Relaxed structures from a DFT study of interstitial Ni at the Ga core of the 30° Shockley partial in GaP (F-43m)

They can include metastable forms and reference structures, such as a clean host or a free molecule. Learned potentials proposed many of the starting structures, and made any amorphous part.

The defect in the dipole's cell (Ga288NiP288, charge +2), relaxed in r2SCAN:
577
Lattice="20.6184 -18.908 0.9328 19.5518 18.908 -0.8187 0 0 15.4207" pbc="T T T"
P 12.015 9.033 -0.332
Ga 27.619 9.836 -0.271
P 16.534 5.895 -0.164
Ga 25.434 6.686 -0.183
P 18.738 9.035 -0.153
P 25.409 9.039 -0.194
Ga 14.259 9.81 -0.219
P 14.284 12.18 -0.203
Ga 16.6 3.539 -0.096
Ga 23.283 3.536 -0.066
P 23.223 5.893 -0.128
Ga 18.763 6.676 -0.132
Ga 20.964 9.818 -0.147
P 20.966 12.178 -0.121
Ga 16.525 12.963 -0.132
Ga 23.187 12.962 -0.146
P 16.585 15.33 -0.056
P 23.208 15.321 -0.078
P 21.074 2.744 -0.044
Ga 18.831 16.131 -0.028
P 12.474 -0.441 0.147
P 18.982 -0.396 0.085
P 25.65 -0.409 0.096
Ga 14.631 0.396 0.065
Ga 21.198 0.388 0.078
P 16.893 -3.537 0.213
P 23.605 -3.547 0.23
Ga 19.11 -2.753 0.188
Ga 12.496 -2.805 0.281
Ga 25.834 -2.765 0.268
P 28.164 -6.693 0.41
Ga 10.316 -6.051 0.449
P 30.426 -3.512 0.438
Ga 30.404 -5.895 0.511
P 10.347 -3.739 0.457
P 8.07 -6.733 0.572
Ga 5.861 -2.787 0.685
Ga 32.693 -2.809 0.751
P 5.903 -0.412 0.82
Ga 3.754 0.424 0.922
P 32.891 -0.442 0.958
P 39.629 -0.407 1.055
Ga 37.432 0.404 1.104
P 4.057 2.771 1.15
Ga 30.809 0.631 1.161
Ga 6.329 3.537 1.219
P 6.383 5.899 1.324
Ga 33.189 3.642 1.374
P 33.203 5.977 1.448
Ga 8.639 6.648 1.51
P 9.213 -0.6 1.617
P 10.988 2.694 1.632
P 30.976 2.897 1.577
Ga 28.757 6.735 1.618
P 28.746 9.078 1.637
Ga 10.894 9.831 1.576
Ga 13.217 3.525 1.744
P 13.163 5.886 1.67
P 26.557 5.916 1.74
Ga 15.401 6.672 1.749
P 15.386 9.035 1.722
Ga 24.296 9.819 1.741
Ga 26.593 3.563 1.789
P 19.884 5.89 1.805
Ga 22.104 6.676 1.797
P 22.077 9.033 1.778
Ga 17.62 9.817 1.772
P 17.635 12.181 1.797
P 24.293 12.174 1.764
Ga 19.866 12.968 1.817
P 17.728 2.747 1.856
P 24.403 2.748 1.871
Ga 19.948 3.533 1.87
P 19.915 15.33 1.89
Ga 22.143 16.13 1.877
P 15.658 -0.399 2.045
P 22.333 -0.404 2.018
Ga 11.307 0.372 2.001
Ga 17.869 0.393 2.01
Ga 24.538 0.393 2.008
P 18.015 -16.137 2.098
Ga 20.244 -15.338 2.076
P 20.241 -3.541 2.124
Ga 15.783 -2.756 2.142
Ga 22.464 -2.762 2.136
P 28.95 -0.396 2.05
P 20.299 -12.979 2.157
Ga 15.876 -12.164 2.202
Ga 22.533 -12.196 2.174
P 15.871 -9.814 2.237
P 22.552 -9.834 2.207
Ga 18.095 -9.035 2.201
P 18.072 -6.679 2.191
P 24.781 -6.693 2.237
Ga 20.296 -5.9 2.182
P 13.577 -3.557 2.225
P 26.985 -3.544 2.235
Ga 24.788 -9.058 2.257
Ga 13.615 -5.914 2.263
Ga 27.018 -5.914 2.312
Ga 9.19 -2.886 2.308
Ga 29.223 -2.751 2.291
P 29.278 -9.879 2.406
Ga 11.418 -9.062 2.366
P 11.406 -6.716 2.397
P 31.531 -6.696 2.469
Ga 6.955 -5.954 2.51
Ga 33.778 -5.933 2.644
P 6.973 -3.605 2.559
Ga 7.21 0.391 2.628
P 33.821 -3.556 2.706
Ga 36.08 -2.777 2.798
P 2.726 -0.409 2.855
Ga 0.533 0.406 2.904
P 36.211 -0.398 2.971
Ga 34.023 0.478 2.996
P 7.499 2.707 3.135
P 34.234 2.813 3.284
Ga 32.1 6.73 3.406
Ga 9.781 3.438 3.485
Ga 29.848 3.642 3.523
P 9.775 5.827 3.469
P 29.874 5.976 3.532
P 12.016 9.029 3.528
Ga 12.015 6.65 3.574
Ga 14.256 9.818 3.635
Ga 27.628 9.846 3.575
P 14.355 2.74 3.715
P 27.695 2.782 3.735
P 16.53 5.886 3.692
P 23.226 5.896 3.725
Ga 18.761 6.672 3.725
Ga 25.436 6.694 3.671
P 18.74 9.033 3.702
P 25.415 9.048 3.659
Ga 20.967 9.819 3.709
P 14.275 12.192 3.652
P 20.978 12.182 3.733
Ga 16.517 12.971 3.72
Ga 23.202 12.972 3.708
P 21.076 2.745 3.809
Ga 16.592 3.527 3.764
Ga 23.282 3.54 3.788
P 16.564 15.339 3.791
P 23.254 15.336 3.774
Ga 18.807 16.132 3.823
P 19.008 -0.402 3.933
Ga 14.483 0.391 3.944
Ga 21.209 0.389 3.927
Ga 27.827 0.44 3.929
P 21.333 -16.137 3.998
Ga 16.922 -15.327 4.036
Ga 23.574 -15.341 4.017
Ga 19.119 -2.759 4.042
P 12.237 -0.416 4.045
P 25.652 -0.407 3.967
P 16.961 -12.969 4.118
P 23.64 -12.982 4.105
Ga 19.19 -12.185 4.091
P 19.201 -9.826 4.126
Ga 21.432 -9.046 4.131
P 21.415 -6.685 4.119
Ga 16.957 -5.903 4.12
Ga 23.647 -5.911 4.15
P 16.906 -3.546 4.066
P 23.598 -3.548 4.087
Ga 12.444 -2.768 4.14
Ga 25.828 -2.768 4.129
Ga 25.884 -12.208 4.174
P 25.913 -9.841 4.198
Ga 14.761 -9.044 4.178
P 14.74 -6.693 4.174
P 12.545 -9.841 4.258
Ga 28.157 -9.067 4.308
P 28.164 -6.687 4.266
Ga 10.261 -5.893 4.312
P 10.223 -3.505 4.326
P 30.417 -3.484 4.284
P 8.061 -6.712 4.424
Ga 30.404 -5.881 4.361
Ga 5.934 -2.787 4.533
Ga 32.688 -2.776 4.631
P 6.181 -0.421 4.63
Ga 3.935 0.397 4.744
P 32.929 -0.395 4.925
P 39.535 -0.403 4.896
Ga 37.331 0.411 4.94
P 4.088 2.758 4.995
Ga 6.348 3.527 5.06
P 6.394 5.893 5.168
Ga 33.201 3.644 5.261
P 33.204 5.979 5.321
Ga 30.952 0.64 5.431
Ga 8.644 6.65 5.358
Ga 10.894 9.84 5.428
P 10.947 2.67 5.511
P 30.976 2.924 5.457
P 13.153 5.869 5.53
Ga 28.751 6.74 5.474
P 28.744 9.081 5.484
Ga 13.197 3.501 5.609
P 26.551 5.92 5.595
Ga 15.394 6.663 5.602
P 15.383 9.03 5.571
P 22.077 9.03 5.634
Ga 17.618 9.816 5.623
Ga 24.295 9.813 5.597
P 17.634 12.182 5.644
P 24.288 12.167 5.624
P 17.735 2.746 5.71
P 24.392 2.748 5.726
Ga 19.955 3.531 5.727
Ga 26.578 3.57 5.662
P 19.888 5.888 5.66
Ga 22.107 6.673 5.653
Ga 19.867 12.97 5.664
P 19.916 15.334 5.729
Ga 22.146 16.138 5.713
P 15.682 -0.404 5.846
Ga 17.888 0.392 5.838
Ga 20.225 -15.338 5.93
P 22.313 -0.407 5.876
P 28.973 -0.395 5.898
Ga 24.508 0.393 5.866
P 17.988 -16.136 5.952
P 20.289 -12.979 6.012
Ga 22.524 -12.191 6.03
Ga 20.293 -5.902 6.041
P 13.58 -3.563 6.047
P 20.237 -3.544 5.985
Ga 15.786 -2.76 5.982
Ga 22.458 -2.765 5.995
Ga 11.181 0.364 6.049
Ga 15.876 -12.165 6.065
P 15.87 -9.815 6.099
P 22.549 -9.83 6.062
Ga 24.787 -9.056 6.114
Ga 18.094 -9.036 6.06
P 18.069 -6.68 6.052
P 24.782 -6.69 6.094
Ga 13.62 -5.919 6.102
P 26.986 -3.539 6.094
Ga 11.419 -9.068 6.186
P 11.409 -6.723 6.186
Ga 27.019 -5.912 6.17
Ga 29.229 -2.762 6.161
P 29.28 -9.876 6.259
P 31.528 -6.684 6.322
Ga 6.949 -5.965 6.375
Ga 9.159 -2.883 6.375
Ga 33.775 -5.918 6.504
P 6.95 -3.62 6.452
P 33.813 -3.539 6.577
P 2.74 -0.398 6.635
Ga 36.08 -2.775 6.662
Ga 0.532 0.407 6.696
Ga 7.084 0.409 6.68
P 36.231 -0.403 6.866
Ga 34.044 0.445 6.957
P 7.463 2.736 7.012
P 9.158 -0.593 7.061
P 34.236 2.799 7.164
P 9.767 5.841 7.326
Ga 32.091 6.754 7.273
Ga 9.759 3.459 7.353
Ga 29.843 3.662 7.419
P 29.865 5.996 7.387
Ga 12.011 6.656 7.428
P 12.015 9.036 7.38
Ga 27.618 9.838 7.426
P 16.536 5.894 7.545
Ga 25.435 6.685 7.535
P 25.41 9.037 7.516
Ga 14.259 9.816 7.485
P 14.283 12.187 7.497
P 14.378 2.739 7.567
P 27.692 2.783 7.585
Ga 16.602 3.538 7.615
P 23.225 5.89 7.584
Ga 18.765 6.676 7.578
P 18.739 9.035 7.555
Ga 20.965 9.818 7.563
P 20.966 12.178 7.586
Ga 16.525 12.968 7.573
Ga 23.187 12.963 7.562
P 16.583 15.334 7.641
P 23.208 15.322 7.628
P 21.078 2.742 7.672
Ga 23.287 3.533 7.656
Ga 18.828 16.134 7.673
P 21.333 -16.138 7.839
P 18.99 -0.396 7.8
P 25.632 -0.406 7.803
Ga 14.632 0.396 7.777
Ga 21.209 0.387 7.8
Ga 27.8 0.437 7.778
Ga 16.912 -15.329 7.902
Ga 23.578 -15.344 7.857
Ga 19.19 -12.186 7.95
P 16.894 -3.537 7.924
P 23.597 -3.549 7.942
Ga 19.112 -2.753 7.901
P 12.475 -0.441 7.858
P 16.962 -12.971 7.978
P 23.641 -12.984 7.95
Ga 25.888 -12.216 8.022
P 19.204 -9.827 7.982
Ga 14.753 -9.034 8.036
Ga 21.432 -9.046 7.988
P 14.728 -6.68 8.033
P 21.417 -6.687 7.975
Ga 16.949 -5.895 7.978
Ga 23.647 -5.91 8.006
Ga 12.497 -2.805 7.991
Ga 25.823 -2.764 7.988
P 12.529 -9.806 8.117
P 25.915 -9.846 8.051
P 28.165 -6.686 8.123
P 30.424 -3.479 8.149
Ga 28.158 -9.068 8.162
Ga 10.316 -6.052 8.157
Ga 30.405 -5.873 8.219
P 10.348 -3.739 8.166
P 8.07 -6.732 8.274
Ga 5.861 -2.787 8.392
Ga 32.692 -2.725 8.509
P 5.901 -0.411 8.524
Ga 3.752 0.425 8.622
P 39.613 -0.403 8.743
Ga 37.41 0.406 8.79
P 32.865 -0.357 8.855
P 4.057 2.772 8.857
Ga 6.329 3.539 8.928
P 6.384 5.9 9.033
Ga 33.169 3.634 9.126
P 33.206 5.974 9.174
Ga 8.639 6.651 9.22
P 9.211 -0.6 9.325
P 10.988 2.694 9.342
P 30.95 2.928 9.308
Ga 28.744 6.77 9.325
P 28.741 9.105 9.339
Ga 10.894 9.841 9.285
P 13.164 5.886 9.379
P 15.387 9.034 9.425
Ga 13.216 3.525 9.454
Ga 26.61 3.556 9.538
P 19.885 5.891 9.516
P 26.56 5.914 9.456
Ga 15.402 6.672 9.456
Ga 22.106 6.677 9.509
P 22.078 9.034 9.488
Ga 17.621 9.818 9.479
Ga 24.297 9.82 9.452
P 17.635 12.181 9.501
P 24.292 12.175 9.474
Ga 19.866 12.969 9.523
P 17.73 2.748 9.568
P 24.415 2.748 9.592
Ga 19.951 3.533 9.584
P 19.915 15.332 9.593
Ga 22.143 16.131 9.583
P 22.359 -0.4 9.742
P 28.897 -0.402 9.693
Ga 11.305 0.372 9.71
Ga 17.872 0.394 9.722
P 18.006 -16.137 9.805
Ga 20.237 -15.339 9.782
P 20.246 -3.538 9.837
P 15.661 -0.397 9.756
Ga 24.575 0.394 9.75
Ga 30.944 0.65 9.808
P 20.297 -12.98 9.866
Ga 15.874 -12.163 9.92
Ga 22.531 -12.196 9.883
P 15.873 -9.812 9.95
P 22.551 -9.834 9.917
Ga 18.096 -9.033 9.912
P 18.074 -6.677 9.902
P 24.78 -6.693 9.948
Ga 20.298 -5.897 9.895
P 13.578 -3.554 9.935
P 26.977 -3.544 9.949
Ga 15.785 -2.754 9.852
Ga 22.469 -2.758 9.854
Ga 24.787 -9.058 9.967
Ga 13.617 -5.91 9.973
Ga 27.015 -5.911 10.025
Ga 9.189 -2.886 10.017
Ga 29.206 -2.738 10.002
P 29.279 -9.875 10.117
Ga 11.42 -9.055 10.077
P 11.407 -6.71 10.106
P 31.532 -6.682 10.176
Ga 6.955 -5.955 10.217
Ga 33.785 -5.931 10.348
P 6.972 -3.605 10.267
Ga 7.206 0.39 10.336
P 33.842 -3.563 10.408
Ga 36.103 -2.781 10.512
P 2.728 -0.408 10.554
Ga 0.535 0.407 10.596
P 36.317 -0.415 10.706
Ga 34.136 0.397 10.767
P 7.497 2.706 10.844
P 34.25 2.776 11.008
Ga 32.106 6.755 11.122
Ga 9.78 3.437 11.194
P 9.774 5.827 11.178
P 29.863 6.07 11.24
P 12.016 9.03 11.234
Ga 29.887 3.763 11.253
Ga 12.013 6.65 11.282
Ga 14.259 9.81 11.341
Ga 27.626 9.854 11.288
P 14.355 2.741 11.424
P 16.53 5.889 11.401
P 23.229 5.897 11.437
Ga 18.76 6.674 11.435
Ga 25.439 6.695 11.385
P 18.739 9.035 11.411
P 25.415 9.049 11.37
Ga 20.967 9.822 11.419
P 14.282 12.178 11.353
P 20.976 12.184 11.443
Ga 16.522 12.961 11.431
Ga 23.201 12.974 11.418
P 21.081 2.747 11.522
P 27.76 2.781 11.457
Ga 16.591 3.529 11.474
Ga 23.289 3.54 11.505
P 16.579 15.326 11.503
P 23.251 15.338 11.483
Ga 18.819 16.128 11.533
P 19.015 -0.398 11.645
Ga 21.219 0.392 11.642
P 21.333 -16.136 11.702
Ga 23.574 -15.34 11.724
P 25.728 -0.386 11.717
Ga 14.481 0.392 11.653
Ga 27.96 0.415 11.706
Ga 16.916 -15.331 11.75
P 16.968 -12.97 11.829
P 23.642 -12.98 11.813
Ga 19.194 -12.184 11.802
P 19.206 -9.823 11.836
Ga 21.436 -9.041 11.841
P 21.422 -6.68 11.83
Ga 16.962 -5.896 11.831
P 16.91 -3.541 11.776
P 23.611 -3.538 11.801
Ga 19.123 -2.754 11.754
P 12.236 -0.415 11.755
Ga 25.885 -12.205 11.884
P 25.916 -9.837 11.907
Ga 14.768 -9.031 11.889
P 14.745 -6.682 11.885
Ga 23.654 -5.902 11.862
Ga 12.443 -2.767 11.85
Ga 25.843 -2.749 11.853
P 12.553 -9.819 11.97
Ga 28.16 -9.06 12.018
P 28.171 -6.678 11.975
Ga 10.26 -5.889 12.022
P 10.222 -3.501 12.036
P 30.435 -3.457 11.992
P 8.06 -6.705 12.134
Ga 30.409 -5.856 12.068
Ga 5.932 -2.789 12.243
Ga 32.73 -2.784 12.339
P 6.178 -0.422 12.34
Ga 31.113 0.775 12.253
Ga 3.93 0.397 12.453
P 39.594 -0.41 12.611
P 33.097 -0.46 12.74
Ga 37.411 0.408 12.657
P 4.086 2.758 12.704
Ga 6.346 3.526 12.769
P 6.393 5.893 12.877
Ga 33.213 3.663 12.959
P 33.226 5.997 13.028
P 31.011 2.957 13.122
Ga 8.643 6.65 13.067
Ga 10.893 9.84 13.135
P 10.945 2.67 13.221
P 13.152 5.87 13.239
Ga 28.743 6.767 13.194
P 28.741 9.102 13.203
Ga 13.196 3.502 13.319
P 26.556 5.916 13.306
Ga 15.393 6.663 13.313
P 15.382 9.029 13.283
P 22.077 9.032 13.344
Ga 17.618 9.814 13.335
Ga 24.295 9.816 13.308
P 24.287 12.169 13.335
P 17.733 2.748 13.419
P 24.408 2.751 13.439
Ga 19.952 3.534 13.434
Ga 26.606 3.559 13.361
P 19.886 5.891 13.37
Ga 22.106 6.676 13.362
P 17.635 12.179 13.359
Ga 19.867 12.969 13.377
P 19.918 15.332 13.446
Ga 22.148 16.137 13.428
Ga 17.884 0.394 13.544
Ga 20.235 -15.334 13.639
P 15.68 -0.402 13.554
P 22.327 -0.402 13.589
Ga 24.528 0.395 13.579
P 18.007 -16.134 13.66
P 20.298 -12.974 13.721
Ga 22.53 -12.186 13.739
P 20.242 -3.539 13.696
Ga 15.786 -2.758 13.691
Ga 22.465 -2.759 13.705
Ga 15.889 -12.149 13.772
P 15.88 -9.802 13.809
P 22.555 -9.825 13.772
Ga 18.102 -9.028 13.77
Ga 24.793 -9.047 13.823
P 18.075 -6.673 13.762
P 24.794 -6.68 13.803
Ga 13.621 -5.914 13.812
Ga 20.299 -5.896 13.751
P 13.58 -3.559 13.757
P 27.022 -3.516 13.803
P 29.293 -0.329 13.759
Ga 11.179 0.364 13.76
Ga 11.419 -9.058 13.896
P 11.409 -6.715 13.897
Ga 27.033 -5.891 13.878
Ga 29.272 -2.703 13.881
P 29.28 -9.877 13.968
P 31.53 -6.686 14.027
Ga 6.949 -5.966 14.089
Ga 9.158 -2.883 14.086
Ga 33.787 -5.95 14.209
P 6.949 -3.62 14.164
P 33.845 -3.588 14.271
Ga 36.101 -2.788 14.374
P 2.753 -0.4 14.355
Ni 31.449 -0.074 14.438
Ga 0.549 0.406 14.422
Ga 7.08 0.408 14.392
P 36.347 -0.422 14.585
Ga 34.2 0.453 14.615
P 7.461 2.735 14.722
P 9.156 -0.593 14.773
P 34.271 2.803 14.856
P 9.766 5.84 15.036
Ga 32.092 6.761 14.966
Ga 9.757 3.458 15.064
Ga 29.873 3.653 15.079
P 29.871 5.991 15.088
Ga 12.01 6.654 15.138
P 14.377 2.74 15.277
P 27.715 2.771 15.293
Ga 27.832 0.407 15.474
P 21.338 -16.137 15.553
Ga 16.936 -15.318 15.609
Ga 23.581 -15.344 15.569
P 16.975 -12.963 15.685
P 23.643 -12.984 15.661
Ga 19.2 -12.18 15.659
Ga 25.889 -12.217 15.733
P 19.209 -9.823 15.692
Ga 14.755 -9.031 15.743
Ga 21.437 -9.043 15.698
P 14.729 -6.678 15.742
P 21.422 -6.684 15.684
Ga 16.95 -5.894 15.687
Ga 23.652 -5.908 15.715
P 12.529 -9.801 15.824
P 25.914 -9.848 15.761
Ga 28.156 -9.072 15.872
